Computed values

Task: estimate the DFT (r2SCAN) result for the polar Pca2₁ phase of ZrO2 with 6.25 cat.% Gd and compensating vacancies on 1.56% of O sites ((111)-oriented film at +2% biaxial strain, single Zr30Gd2O63 special quasirandom structure) (remark: not checked against measurements).
Answer: direction-averaged clamped-strain static permittivity 32.3, εzz^S (static, z along the film normal) 31.2, average ion-clamped dielectric constant ε∞ 4.94, static relative permittivity εr along the long axis a at constant strain 22.9, static dielectric tensor component ε22 at constant strain 32.4 and static relative permittivity εr along the polar c-axis at constant strain 41.5

Q: What does DFT (r2SCAN) give for an H atom (neighbours In at 1.91 Å (which has 4 O), In at 1.93 Å (5 O); nearest O at 2.64 and 2.80 Å) at an O vacancy holding one H (charge 0; as H on metal; the missing O was bonded to 3 In and 1 Ga; nearest metals Ga at 1.8 Å, In at 2.4 Å, In at 2.5 Å, In at 2.6 Å and Ga at 3.4 Å) in amorphous mixed oxide of indium, gallium and zinc in the atomic proportions 2:1:2 (remark: not checked against measurements; a learned potential made the glass; it may ionize in a larger cell; this form is never the stable one in HSE06)?
A: The isotropic hyperfine constant A_iso of ¹H is 95 MHz, the principal hyperfine parameter Aii of ¹H (smallest in magnitude) is 90.0 MHz, the middle eigenvalue of the ¹H hyperfine matrix (ordered by magnitude) is 91.0 MHz and the largest-magnitude eigenvalue of the ¹H hyperfine matrix is 104 MHz.